First-principles data

r²SCAN gives ScRuRhAl [F-43m] an electrons per atom (filled shells, Al 3p) of 2.1 and a band centre from the Fermi level (filled shells, Al 3p) of -3.09 eV. r2SCAN+U+rVV10 gives Cl6K2PbV [P-1] a volume of 28 Å³ per atom. r²SCAN predicts that Sc3IrPd2Al3 [P-62m] has an absorption of a small sphere in water (400 to 700 nm) of 19 μm²/μm³ and an absorption of a small sphere in water (700 to 1350 nm) of 6.8 μm²/μm³. r²SCAN predicts that ZnVO(AsO4) [Pnma] has an energy above hull of 79 meV/atom, a cohesive energy of 4.76 eV/atom and a density of 4.37 g/cm³. r²SCAN gives Zr6RuGe2 [P-62m] a volume of 20 Å³ per atom. r²SCAN predicts that IrNb5 [Cmmm] has a states at the Fermi level of 0.71 per eV per atom. r²SCAN gives AlFe2Hf [Fm-3m] (remark: metallic, and in good metals electrons carry most of the heat) a bulk over shear modulus of 2.22, a longitudinal sound speed of 4.62 km/s, a transverse sound speed of 2.45 km/s, a mean sound speed of 2.74 km/s, a Debye temperature of 335 K and a minimum lattice thermal conductivity of 0.90 W/(m K). r²SCAN predicts that GaRh5Y6 [Immm] has a colour CIELAB (L*) of 70, a colour CIELAB (a*) of 11, a colour CIELAB (b*) of 6 and a colour CIELAB (C*) of 13. r2SCAN+U predicts that Sr3MnSb2O9 [P-3m1] has a states at the Fermi level of 0.016 per eV per atom. r2SCAN+U gives Ag2CoF7Sc [Imma] a field gradient Vzz (Co) of -9.96 ×10²¹ V/m², a field gradient's asymmetry (Co) of 0.01, a quadrupole coupling size (Co) of 101 MHz, a highest NQR line (Co) of 21.7 MHz, a field gradient Vzz (Sc) of 2.90 ×10²¹ V/m² and a field gradient's asymmetry (Sc) of 0.43. r2SCAN+rVV10 predicts that AcBr6LiNa2 [R3] has a computed least direct gap of 5.22 eV and a computed band gap with spin-orbit coupling of 5.07 eV. r²SCAN predicts that BaPt2InGa [P4/nmm] has a reflectance (450 nm) of 41 %, a reflectance (550 nm) of 60 %, a reflectance (633 nm) of 64 % and a reflectance (650 nm) of 64 %.